monoclinic CdBeSeS (Cc, no. 9) was studied in r2SCAN+rVV10, where its total magnetic moment per atom equals 0.0 Bohr magnetons per atom.
Within r2SCAN, tetragonal ZrCrSi (P4/nmm, no. 129) is found to have a total magnetic moment per atom of 0.0 Bohr magnetons per atom.
Cr2AlB2 (Cmmm) was studied in r2SCAN, where its total magnetic moment per atom equals 0.0 Bohr magnetons per atom.
Within r2SCAN+rVV10, orthorhombic Ba$_{6}$PtBi$_{2}$ (Immm, no. 71) is found to have a total magnetic moment per atom of 0.0 Bohr magnetons per atom.
tetragonal Mn$_{4}$Al$_{3}$Sn (P4/nmm, no. 129) was studied in r2SCAN, where its total magnetic moment per atom equals 0.0 Bohr magnetons per atom.
Zr3Be2Si2Bi2 (P-3m1) was studied in r2SCAN, where its total magnetic moment per atom equals 0.0 Bohr magnetons per atom.
Ag2PbAl2Sn3S8 (P21/c) was studied in r2SCAN+rVV10, where its total magnetic moment per atom equals 0.0 Bohr magnetons per atom.
rhombohedral ZnZr$_{2}$N$_{3}$ (R3m, no. 160) was studied in r2SCAN, where its total magnetic moment per atom equals 0.0 Bohr magnetons per atom.
Within r2SCAN, rhombohedral NdThB$_{2}$CN$_{3}$ (R32, no. 155) (remark: 4f moments left out) is found to have a total magnetic moment per atom of 0.0 Bohr magnetons per atom.
Li2C5O5·2H2O (C2/c) was studied in r2SCAN+rVV10, where its total magnetic moment per atom equals 0.0 Bohr magnetons per atom.
calcite-type InBO3 (R-3c) was studied in r2SCANh, where its total magnetic moment per atom equals 0.0 Bohr magnetons per atom.
Within r2SCAN, orthorhombic TiW$_{2}$Cr$_{2}$Co$_{5}$Ge$_{5}$ (Imm2, no. 44) is found to have a total magnetic moment per atom of 0.0 Bohr magnetons per atom.
Ti2SnO5 (Cmcm) was studied in HSE06, where its total magnetic moment per atom equals 0.0 Bohr magnetons per atom.
Ac2FeAlO6 (Fm-3m) was studied in r2SCAN, where its total magnetic moment per atom equals 0.0 Bohr magnetons per atom.
Within r2SCAN, tetragonal AgInSiSe$_{4}$ (I-4, no. 82) is found to have a total magnetic moment per atom of 0.0 Bohr magnetons per atom.
tetragonal NiPt$_{5}$ (I4/mmm, no. 139) was studied in r2SCAN, where its total magnetic moment per atom equals 0.4 Bohr magnetons per atom.